Calculated properties

crystal & symmetry & system & measured & theory & remark & surface formation energy [J m-2] \\
\hline
M'-YTaO$_{4}$(010) surface & - & 16.6 Å film & - & DFT-PBE & - & 0.59 \\
MgMnN$_{2}$(110) surface & I$\bar{4}$2d & 8.0 Å film & - & MACE-MPA-0 (machine-learned potential) & - & 1.10 \\
ordered Mg$_{0.75}$Zn$_{0.25}$O(11$\bar{2}$0) surface & R$\bar{3}$m & 4.5 Å film & - & DFT (LDA) & doubtful: it includes the strain energy of another functional's geometry & 2.47 \\
high-pressure rhombohedral KO$_{3}$Cl(11$\bar{2}$0) surface & - & 8.6 Å film & - & DFT-PBEsol & - & 0.13 \\
LiAgF$_{2}$(100) surface & Pmn2$_{1}$ & 9.4 Å film & - & rSCAN & doubtful: it includes the strain energy of another functional's geometry & 0.41 \\
ordered Cd$_{0.75}$Zn$_{0.25}$Te(010) surface & Cm & 4.5 Å film & - & DFT-PBEsol & - & 0.22 \\
β-Ga$_{2}$O$_{3}$(100) surface & C2/m & 18.2 Å film & - & PET-OMat-S+D3(BJ) (machine-learned potential) & - & 0.73 \\
LiOsO$_{3}$(11$\bar{2}$0) surface & R$\bar{3}$c & 7.6 Å film & - & DFT-PBEsol & - & 1.43 \\
HfTaSi(010) surface & Amm2 & 5.3 Å film & - & PET-MAD-S 1.6 (machine-learned potential) & - & 2.27 \\
CuP$_{2}$(001) surface & P2$_{1}$/c & 7.0 Å film & - & MACE-MPA-0 (machine-learned potential) & - & 0.87 \\
zinc blende HgSe(110) surface & - & 6.6 Å film & - & DFT-PBE & - & 0.16 \\
β-brass (CuZn) & - & (110) surface, 6.3 Å film & - & MACE-MPA-0 (machine-learned potential) & - & 1.01 \\
Hf$_{4}$PtCd(100) surface & C2/m & 16.9 Å film & - & DFT-r2SCAN & doubtful: it includes the strain energy of another functional's geometry & 2.78 \\
purple plague (AuAl$_{2}$) & - & (110) surface, 8.6 Å film & - & DFT-PBE & - & 1.16 \\
Ca$_{2}$Zn$_{2}$S$_{3}$Se(11$\bar{2}$0) surface & P3m1 & 8.3 Å film & - & DFT-PBE & - & 0.30 \\
PtCuAl$_{4}$(101) surface & P4/mmm & 13.4 Å film & - & DFT-r2SCAN & doubtful: it includes the strain energy of another functional's geometry & 1.34 \\
AlInO$_{3}$(10$\bar{1}$0) surface & P6$_{3}$/mmc & 11.3 Å film & - & MACE-MPA-0 (machine-learned potential) & - & 0.91 \\
Ga$_{2}$AlAs$_{3}$(100) surface & Imm2 & 10.2 Å film & - & DFT-PBE & - & 0.62 \\
zinc blende BP(110) surface & F$\bar{4}$3m & 9.6 Å film & - & DFT (LDA) & doubtful: it includes the strain energy of another functional's geometry & 2.35 \\
ordered AlAs$_{0.5}$Sb$_{0.5}$(11$\bar{2}$0) surface & R3m & 6.3 Å film & - & DFT-PBE & - & 0.61 \\
W(111) surface & Im$\bar{3}$m & 4.6 Å film & W (Im-3m): mean surface energy = 2.9 J/m² (crystal-vapor) & DFT-PBEsol & - & 3.87 \\
TiTaC$_{2}$(10$\bar{1}$0) surface & R$\bar{3}$m & 3.6 Å film & - & PET-OMAD-S (machine-learned potential) & - & 3.20 \\
InGaPAs(010) surface & Cm & 10.2 Å film & - & DFT-PBEsol & - & 0.65 \\
tetragonal MoO$_{2}$(100) surface & - & 11.7 Å film & - & AM05 & doubtful: it includes the strain energy of another functional's geometry & 1.18 \\
hexagonal NbSi$_{2}$(0001) surface & - & 6.6 Å film & - & DFT-r2SCAN & - & 2.39 \\
Sn2SeTe & R-3m & (11-20) surface, 4.4 Å film & - & DFT-PBE & - & 0.14 \\
ZrMoCN & P3m1 & (11-20) surface, 6.0 Å film & - & DFT (LDA) & - & 3.01 \\
ordered Cs$_{0.5}$Rb$_{0.5}$I(11$\bar{2}$0) surface & R$\bar{3}$m & 5.4 Å film & - & MACE-MPA-0 (machine-learned potential) & - & 0.15 \\
Ru$_{5}$Ni(100) surface & Pmn2$_{1}$ & 4.1 Å film & - & r²SCAN+rVV10 & doubtful: it includes the strain energy of another functional's geometry & 3.46 \\
BaNi$_{2}$As$_{2}$(001) surface & C2/m & 4.0 Å film & - & MACE-MPA-0 (machine-learned potential) & - & 0.57 \\
ordered Hf$_{0.5}$Ti$_{0.5}$N(110) surface & P4/mmm & 8.8 Å film & - & DFT-PBE & doubtful: it includes the strain energy of another functional's geometry & 1.29 \\
MnP-type IrSi(100) surface & - & 8.3 Å film & - & rev-vdW-DF2 & doubtful: it includes the strain energy of another functional's geometry & 2.89 \\